Compound & System & Theory & Remark & Result \\
\hline
the gas-phase addition MoO2Cl2 + CH3OH → MoO(CH3O)(OH)Cl2 & - & transition-state theory with Eckart tunneling on CCSD(T)//ωB97X-D3(BJ) & not checked against measurements; may be far slower at low pressure; its basis overbinds saddles with such heavy atoms, so the barrier is probably too low & common logarithm of the high-pressure limiting rate coefficient in cm³ molecule⁻¹ s⁻¹ at 100 °C -24.4; common logarithm of the high-pressure limiting rate coefficient in cm³ molecule⁻¹ s⁻¹ at 200 °C -22.4; common logarithm of the high-pressure limiting rate coefficient in cm³ molecule⁻¹ s⁻¹ at 300 °C -21.0; common logarithm of the high-pressure limiting rate coefficient in cm³ molecule⁻¹ s⁻¹ at 400 °C -20.0 \\
gas-phase ligand exchange via proton transfer NbF$_5$ + (CH$_3$)$_3$CNH$_2$ → Nb((CH$_3$)$_3$CNH)F$_4$ + HF & - & transition-state theory with Eckart tunneling on ωB97M-V//ωB97X-D3(BJ) & this method missed its lab check on rates; the pair may be trapped as a complex & common logarithm of the high-pressure limiting rate coefficient in cm³ molecule⁻¹ s⁻¹ at 100 °C -19.7; common logarithm of the high-pressure limiting rate coefficient in cm³ molecule⁻¹ s⁻¹ at 200 °C -18.5; common logarithm of the high-pressure limiting rate coefficient in cm³ molecule⁻¹ s⁻¹ at 300 °C -17.7; common logarithm of the high-pressure limiting rate coefficient in cm³ molecule⁻¹ s⁻¹ at 400 °C -17.1 \\
the gas-phase protolysis MoOCl4 + CH3OH → MoO(CH3O)Cl3 + HCl & - & transition-state theory with Eckart tunneling on r2SCAN-D4//ωB97X-D3(BJ) & the same calculation in ωB97M-V missed its lab check on rates & common logarithm of the high-pressure limiting rate coefficient in cm³ molecule⁻¹ s⁻¹ at 100 °C -13.3; common logarithm of the high-pressure limiting rate coefficient in cm³ molecule⁻¹ s⁻¹ at 200 °C -13.5; common logarithm of the high-pressure limiting rate coefficient in cm³ molecule⁻¹ s⁻¹ at 300 °C -13.5; common logarithm of the high-pressure limiting rate coefficient in cm³ molecule⁻¹ s⁻¹ at 400 °C -13.5 \\
the gas-phase oxidative addition MoCp(CO)(NO) + SiH2Cl2 → Mo(SiH2Cl)CpCl(CO)(NO) & - & transition-state theory with Eckart tunneling on ωB97M-V//ωB97X-D3(BJ) (ωB97X-V for some structures) & this method missed its lab check on rates; overstated, as the saddle lies below the reactants; may be far slower at low pressure & common logarithm of the high-pressure limiting rate coefficient in cm³ molecule⁻¹ s⁻¹ at 100 °C -9.6; common logarithm of the high-pressure limiting rate coefficient in cm³ molecule⁻¹ s⁻¹ at 200 °C -9.7; common logarithm of the high-pressure limiting rate coefficient in cm³ molecule⁻¹ s⁻¹ at 300 °C -10.5; common logarithm of the high-pressure limiting rate coefficient in cm³ molecule⁻¹ s⁻¹ at 400 °C -11.2 \\
silylation channel of the gas-phase InF$_3$ + Si$_2$H$_6$ reaction leading to In(SiH$_3$)F$_2$ + SiH$_3$F & - & transition-state theory with Eckart tunneling on CCSD(T)//ωB97X-D3(BJ) & not checked against measurements; its basis overbinds saddles with such heavy atoms, so the barrier is probably too low & common logarithm of the high-pressure limiting rate coefficient in cm³ molecule⁻¹ s⁻¹ at 100 °C -17.0; common logarithm of the high-pressure limiting rate coefficient in cm³ molecule⁻¹ s⁻¹ at 200 °C -16.4; common logarithm of the high-pressure limiting rate coefficient in cm³ molecule⁻¹ s⁻¹ at 300 °C -16.1; common logarithm of the high-pressure limiting rate coefficient in cm³ molecule⁻¹ s⁻¹ at 400 °C -15.8 \\
gas-phase reaction SiCl3(CH2CH2CH3) + Si(OOH)(OSiH3)3 → Si(OSiH3)3(OOSiCl2(CH2CH2CH3)) + HCl & second reactant: a molecular model of a hydroperoxide; surface modeled: silica & transition-state theory with Eckart tunneling on PBE0-D3(BJ)//ωB97X-D3(BJ) & not checked against measurements & common logarithm of the high-pressure limiting rate coefficient in cm³ molecule⁻¹ s⁻¹ at 100 °C -28.5; common logarithm of the high-pressure limiting rate coefficient in cm³ molecule⁻¹ s⁻¹ at 200 °C -26.2; common logarithm of the high-pressure limiting rate coefficient in cm³ molecule⁻¹ s⁻¹ at 300 °C -24.7; common logarithm of the high-pressure limiting rate coefficient in cm³ molecule⁻¹ s⁻¹ at 400 °C -23.6 \\
gas-phase reaction MoF6 + Si(OH)(NH2)3 → Mo(OSi(NH2)3)F5 + HF & second reactant: a molecular model of a silanol on nitride; surface modeled: silicon nitride & transition-state theory with Eckart tunneling on r2SCAN-D4//ωB97X-D3(BJ) & not checked against measurements & common logarithm of the high-pressure limiting rate coefficient in cm³ molecule⁻¹ s⁻¹ at 100 °C -19.2; common logarithm of the high-pressure limiting rate coefficient in cm³ molecule⁻¹ s⁻¹ at 200 °C -18.5; common logarithm of the high-pressure limiting rate coefficient in cm³ molecule⁻¹ s⁻¹ at 300 °C -17.9; common logarithm of the high-pressure limiting rate coefficient in cm³ molecule⁻¹ s⁻¹ at 400 °C -17.6 \\
the gas-phase ligand exchange SiH3N(CH3)2 + BCl3 → SiH2ClN(CH3)2 + BHCl2 & - & transition-state theory with Eckart tunneling on CCSD(T)//ωB97X-D3(BJ) & not checked against measurements & common logarithm of the high-pressure limiting rate coefficient in cm³ molecule⁻¹ s⁻¹ at 100 °C -22.3; common logarithm of the high-pressure limiting rate coefficient in cm³ molecule⁻¹ s⁻¹ at 200 °C -20.8; common logarithm of the high-pressure limiting rate coefficient in cm³ molecule⁻¹ s⁻¹ at 300 °C -19.8; common logarithm of the high-pressure limiting rate coefficient in cm³ molecule⁻¹ s⁻¹ at 400 °C -19.1 \\
the gas-phase ligand exchange SiH2Cl2 + AlCl3 → SiHCl3 + AlHCl2 & - & transition-state theory with Eckart tunneling on PBE0-D3(BJ)//ωB97X-D3(BJ) & not checked against measurements & common logarithm of the high-pressure limiting rate coefficient in cm³ molecule⁻¹ s⁻¹ at 100 °C -22.6; common logarithm of the high-pressure limiting rate coefficient in cm³ molecule⁻¹ s⁻¹ at 200 °C -21.0; common logarithm of the high-pressure limiting rate coefficient in cm³ molecule⁻¹ s⁻¹ at 300 °C -19.9; common logarithm of the high-pressure limiting rate coefficient in cm³ molecule⁻¹ s⁻¹ at 400 °C -19.1 \\
the gas-phase protolysis TiI4 + H2O2 → Ti(OOH)I3 + HI & - & transition-state theory with Eckart tunneling on ωB97M-V//ωB97X-D3(BJ) & this method missed its lab check on rates & common logarithm of the high-pressure limiting rate coefficient in cm³ molecule⁻¹ s⁻¹ at 100 °C -15.7; common logarithm of the high-pressure limiting rate coefficient in cm³ molecule⁻¹ s⁻¹ at 200 °C -15.4; common logarithm of the high-pressure limiting rate coefficient in cm³ molecule⁻¹ s⁻¹ at 300 °C -15.1; common logarithm of the high-pressure limiting rate coefficient in cm³ molecule⁻¹ s⁻¹ at 400 °C -14.9 \\
gas-phase reaction CH3CH2SH + cyclo[NHSiH2NHSiH2] → CH3CH2SSiH2NHSiH2NH2 & second reactant: a molecular model of a silazane ring of two Si; surface modeled: silicon nitride & transition-state theory with Eckart tunneling on PW6B95-D3(BJ)//ωB97X-D3(BJ) & not checked against measurements; a structure keeps a stray imaginary mode & common logarithm of the high-pressure limiting rate coefficient in cm³ molecule⁻¹ s⁻¹ at 100 °C -27.0; common logarithm of the high-pressure limiting rate coefficient in cm³ molecule⁻¹ s⁻¹ at 200 °C -24.6; common logarithm of the high-pressure limiting rate coefficient in cm³ molecule⁻¹ s⁻¹ at 300 °C -23.0; common logarithm of the high-pressure limiting rate coefficient in cm³ molecule⁻¹ s⁻¹ at 400 °C -21.9 \\
gas-phase reaction HfCp2Cl2 + HOSiH2OSiH2OH → Hf(OSiH2OSiH2OH)Cp2Cl + HCl & second reactant: a molecular model of a pair of neighbouring silanols; surface modeled: silica & transition-state theory with Eckart tunneling on r2SCAN-D4//ωB97X-D3(BJ) & not checked against measurements; a proton relay through the neighboring OH wasn't searched, and can be far lower; a lower saddle may exist; overstated, as the saddle lies below the reactants & common logarithm of the high-pressure limiting rate coefficient in cm³ molecule⁻¹ s⁻¹ at 100 °C -15.9; common logarithm of the high-pressure limiting rate coefficient in cm³ molecule⁻¹ s⁻¹ at 200 °C -16.2; common logarithm of the high-pressure limiting rate coefficient in cm³ molecule⁻¹ s⁻¹ at 300 °C -16.4; common logarithm of the high-pressure limiting rate coefficient in cm³ molecule⁻¹ s⁻¹ at 400 °C -16.6 \\
the gas-phase abstraction SiH2I2 + H → SiHI2 + H2 & - & transition-state theory with Eckart tunneling on CCSD(T)//ωB97X-D3(BJ) & this method's rates of abstraction were about tenfold off measurements; its basis overbinds saddles with such heavy atoms, so the barrier is probably too low & common logarithm of the high-pressure limiting rate coefficient in cm³ molecule⁻¹ s⁻¹ at 100 °C -11.8; common logarithm of the high-pressure limiting rate coefficient in cm³ molecule⁻¹ s⁻¹ at 200 °C -11.4; common logarithm of the high-pressure limiting rate coefficient in cm³ molecule⁻¹ s⁻¹ at 300 °C -11.1; common logarithm of the high-pressure limiting rate coefficient in cm³ molecule⁻¹ s⁻¹ at 400 °C -10.9 \\
vapor-phase conversion of MoCl$_4$ into MoH$_2$Cl$_4$ via H$_2$ oxidative addition & - & transition-state theory with Eckart tunneling on ωB97M-V//ωB97X-D3(BJ) & this method missed its lab check on rates; part of the path wasn't followed, so the barrier may be higher; needs a change of spin, so may be far slower; may be far slower at low pressure & base-10 logarithm of the bimolecular rate constant in cm³ molecule⁻¹ s⁻¹ for the singlet path at 100 °C in the high-pressure limit -42.7; base-10 logarithm of the bimolecular rate constant in cm³ molecule⁻¹ s⁻¹ for the singlet path at 200 °C in the high-pressure limit -36.2; base-10 logarithm of the bimolecular rate constant in cm³ molecule⁻¹ s⁻¹ for the singlet path at 300 °C in the high-pressure limit -31.9; base-10 logarithm of the bimolecular rate constant in cm³ molecule⁻¹ s⁻¹ for the singlet path at 400 °C in the high-pressure limit -28.9 \\
gas-phase silylation Rh(CH2CHCHCH2)Cp + SiH4 → Rh(CH2CHCHCH2)(SiH3) + CpH & - & transition-state theory with Eckart tunneling on PW6B95-D3(BJ)//ωB97X-D3(BJ) & not checked against measurements; part of the path wasn't followed, so the barrier may be higher; a far lower saddle may exist; another path may be far faster & common logarithm of the high-pressure limiting rate coefficient in cm³ molecule⁻¹ s⁻¹ at 100 °C -33.2; common logarithm of the high-pressure limiting rate coefficient in cm³ molecule⁻¹ s⁻¹ at 200 °C -27.7; common logarithm of the high-pressure limiting rate coefficient in cm³ molecule⁻¹ s⁻¹ at 300 °C -24.7; common logarithm of the high-pressure limiting rate coefficient in cm³ molecule⁻¹ s⁻¹ at 400 °C -22.8 \\
gas-phase reaction Zr(N(CH3)2)4 + SiH3NHSiH3 → Zr(N(SiH3)2)(N(CH3)2)3 + HN(CH3)2 & second reactant: a molecular model of an imide bridge; surface modeled: silicon nitride & transition-state theory with Eckart tunneling on PBE0-D3(BJ)//ωB97X-D3(BJ) & not checked against measurements; overstated, as the saddle lies below the reactants & common logarithm of the high-pressure limiting rate coefficient in cm³ molecule⁻¹ s⁻¹ at 100 °C -15.1; common logarithm of the high-pressure limiting rate coefficient in cm³ molecule⁻¹ s⁻¹ at 200 °C -15.3; common logarithm of the high-pressure limiting rate coefficient in cm³ molecule⁻¹ s⁻¹ at 300 °C -15.4; common logarithm of the high-pressure limiting rate coefficient in cm³ molecule⁻¹ s⁻¹ at 400 °C -15.4 \\